First-principles data

RbLiPuO3 in P21/m
functional: r²SCAN+U
formation energy: -2.7 eV per atom

Zr6In2N in Fm-3m
functional: r2SCAN meta-GGA
formation energy: -0.6 eV per atom

La6ZnN2 in I4/mmm
functional: r²SCAN+rVV10
formation energy: -0.7 eV per atom

ZrAgB in Cmcm
functional: r2SCAN meta-GGA
formation energy: -0.5 eV per atom

FrSc(CO3)2 in C2/c
functional: r2SCAN meta-GGA
formation energy: -2.2 eV per atom

PtCuAu2 in P4/mmm
functional: r2SCAN meta-GGA
formation energy: 0.0 eV per atom

Sr2PdAuGa4 in Amm2
functional: r2SCAN meta-GGA
formation energy: -0.6 eV per atom

CrRhAs2 in Pmn21
functional: r2SCAN meta-GGA
formation energy: -0.4 eV per atom

C8H9F2N3O4 in P21
functional: r²SCAN+rVV10
formation energy: -0.5 eV per atom

Ni6Ge2As in P-62m
functional: r2SCAN meta-GGA
formation energy: -0.2 eV per atom

InCr2F6 in C2
functional: r²SCAN+U
formation energy: -2.6 eV per atom

CsRbTlSb in Imm2
functional: r²SCAN+rVV10
formation energy: -0.5 eV per atom

LaYGeCl2 in P3m1
functional: r²SCAN+rVV10
formation energy: -2.0 eV per atom

MnPdZnGa in F-43m
functional: r2SCAN meta-GGA
formation energy: -0.4 eV per atom

CsK2AuO2 in Pnma
functional: r2SCAN meta-GGA
formation energy: -1.2 eV per atom

C9H10N4O2S in P-1
functional: r²SCAN+rVV10
formation energy: -0.1 eV per atom